Q: What does HSE06 give for an N vacancy with 2 H atoms added near the interface between Al$_{2}$O$_{3}$ and GaN(0001) (4.1 Å into the GaN from interface 1, the Ga face, (0001), of GaN against Al2O3) (remark: one site in one model; this method missed its lab check)?
A: The E(+3/+1) − E$_{V}$, with E$_{V}$ of GaN is 0.91 eV and the E(+1/-1) − E$_{V}$, with E$_{V}$ of GaN is 3.16 eV.

Q: What does HISS give for a Ga vacancy near the interface of SiO$_{2}$ on the polar faces of GaN (6.0 Å into the GaN from interface 1, the Ga face, (0001), of GaN against SiO2, at a site bonded to 4 N) (remark: one site in one model; a metastable level in HSE06; the defect moves or rebonds away from this site; not converged with the cell's size; an unsure charge correction; the same calculation in HSE06 missed its lab check)?
A: The E(+3/+2) − E$_{V}$, with E$_{V}$ of GaN is 1.64 eV.

Q: What does HSE06 give for an N dangling bond (backed by two Si and one Ga) near the interface of Si3N4 on the polar faces of GaN (1.3 Å into the amorphous Si3N4 from interface 1, the Ga face, (0001), of GaN against Si3N4) (remark: one site in one model; the glass itself may hold the carrier; the carrier is trapped on other atoms nearby; involves a charge at which the stack's own anions bond to each other; this method missed its lab check)?
A: The E(+1/0) − E$_{V}$, with E$_{V}$ of GaN is 0.99 eV.

Q: What does HSE06 give for V_Ga close to the coherent Al$_{0.25}$Ga$_{0.75}$N/GaN(0001) heterointerface, Al$_{0.25}$Ga$_{0.75}$N strained to GaN (4.2 Å into the GaN from interface 2, the N face, (000-1), of GaN against Al0.25Ga0.75N, at a site bonded to 4 N) (remark: one site in one model; the defect moves or rebonds away from this site; includes a wider rearrangement of the stack; this method missed its lab check)?
A: The E(+4/+3) − E$_{V}$, with E$_{V}$ of GaN is 0.16 eV, the (+4/+3) charge transition level below the CBM of GaN is 3.05 eV, the E(+4/+3) − E$_{V}$, with E$_{V}$ of Al$_{0.25}$Ga$_{0.75}$N is 0.33 eV, the (+4/+3) charge transition level below the CBM of Al$_{0.25}$Ga$_{0.75}$N is 3.38 eV, the E(+3/0) − E$_{V}$, with E$_{V}$ of GaN is 0.85 eV and the (+3/0) charge transition level below the CBM of GaN is 2.36 eV.

Task: estimate the TASK result for V_Ga close to the coherent Al$_{0.5}$Ga$_{0.5}$N/GaN(0001) heterointerface, Al$_{0.5}$Ga$_{0.5}$N strained to GaN (4.2 Å into the GaN from interface 2, the N face, (000-1), of GaN against Al0.5Ga0.5N, at a site bonded to 4 N) (remark: one site in one model; one charge is only metastable; the defect moves or rebonds away from this site; the same calculation in HSE06 missed its lab check).
Answer: E(+4/+3) − E$_{V}$, with E$_{V}$ of GaN -0.41 eV

Q: What does r2SCAN give for a Ga dangling bond (backed by three N) with Ge in place of the Ga near the interface of HfO2 on GaN(0001) (0.7 Å into the GaN from interface 1, the Ga face, (0001), of GaN against HfO2) (remark: one site in one model; the same calculation in HSE06 missed its lab check)?
A: The E(+2/+1) − E$_{V}$, with E$_{V}$ of GaN is 0.61 eV and the E(+1/0) − E$_{V}$, with E$_{V}$ of GaN is 1.09 eV.

Task: estimate the r2SCAN result for O on N's site with added H near the interface of Al2SiO5 on GaN(0001) (4.1 Å into the GaN from interface 1, the Ga face, (0001), of GaN against Al2SiO5) (remark: one site in one model; a metastable level in HSE06; the same calculation in HSE06 missed its lab check).
Answer: E(+1/0) − E$_{V}$, with E$_{V}$ of GaN 0.72 eV